DFT results

When tetragonal CdTa$_{2}$Mo (P4/mmm, No. 123) is calculated with PET-MAD-S 1.6 (machine-learned potential), the K$_{0}$ is 146 GPa.
When orthorhombic HfZr$_{2}$N (Immm, No. 71) is calculated with PET-OMat-S (machine-learned potential), the K$_{0}$ is 132 GPa.
When monoclinic ZnHfNbC (P2/m, No. 10) is calculated with r2SCAN, the K$_{0}$ is 147 GPa.
We ran MACE-MPA-0 (machine-learned potential) on rhombohedral NaScAg$_{2}$Cl$_{6}$ (R3, No. 146) (at a pressure of 6 GPa) and found that its K$_{0}$ is 56 GPa.
When tetragonal LaCoZn$_{6}$ (P4/mmm, No. 123) is calculated with PET-OMat-S (machine-learned potential) (remark: not the ground state), the K$_{0}$ is 72 GPa.
We ran PBEsol on Cd2HgZn2Te5 (I-4m2) and found that its K$_{0}$ is 45 GPa.
We ran PET-OMAD-S+D3(BJ) (machine-learned potential) on orthorhombic ordered TiNBr$_{0.5}$I$_{0.5}$ (Pmm2, No. 25) (at the lattice parameters of Hf$_{2}$N$_{2}$BrI) and found that its K$_{0}$ is 25 GPa.
We ran r2SCAN+rVV10 on HfPtS2Se2 (Cm) and found that its K$_{0}$ is 35 GPa.
When rhombohedral SrIn$_{2}$CdCl$_{6}$ (R3, No. 146) (at the lattice parameters of CaIn$_{2}$CdCl$_{6}$) is calculated with PET-OMAD-S (machine-learned potential), the K$_{0}$ is 29 GPa.
We ran LDA on KVSe2 (P63/mmc) and found that its K$_{0}$ is 68 GPa.
We ran PBEsol on tetragonal RuSn$_{2}$ (P4/mmm, No. 123) and found that its K$_{0}$ is 112 GPa.
When tetragonal BaCdBiH (P4/nmm, No. 129) is calculated with PBEsol, the K$_{0}$ is 36 GPa.
When tetragonal Rh$_{3}$NiAl$_{4}$ (P4/mmm, No. 123) is calculated with PBEsol, the K$_{0}$ is 202 GPa.
When Pd4AuNiSn4 (Pm) is calculated with r2SCAN, the K$_{0}$ is 122 GPa.
When CClN (I4mm) is calculated with MACE-MPA-0+D3(BJ) (machine-learned potential), the K$_{0}$ is 17 GPa.
When Sr2YInTe4 (P2/m) is calculated with r2SCAN, the K$_{0}$ is 36 GPa.
When hexagonal TlBi$_{2}$ (P6/mmm, No. 191) is calculated with SevenNet-0 (machine-learned potential), the K$_{0}$ is 34 GPa.
When Zn₂HgBeTe₂Se₂ (P1) is calculated with MACE-MPA-0 (machine-learned potential), the K$_{0}$ is 51 GPa.
When tetragonal MnFe$_{5}$Ni$_{2}$ (P4/mmm, No. 123) is calculated with MEAM (force field), the K$_{0}$ is 165 GPa.
When tetragonal LaCrRh$_{6}$ (P4/mmm, No. 123) is calculated with r2SCAN, the K$_{0}$ is 185 GPa.
When triclinic C$_{6}$H$_{14}$N$_{2}$Te$_{10}$ (P$\bar{1}$, No. 2) is calculated with rVV10, the K$_{0}$ is 15 GPa.
We ran MACE-MPA-0+D3(BJ) (machine-learned potential) on Ca3Mg2Au2P4 (P-3m1) and found that its K$_{0}$ is 82 GPa.
When tetragonal FeCo$_{2}$InN (P4/mmm, No. 123) is calculated with PBEsol, the K$_{0}$ is 201 GPa.
When trigonal CdMg$_{5}$S$_{6}$ (P3m1, No. 156) is calculated with PET-OMat-S (machine-learned potential), the K$_{0}$ is 55 GPa.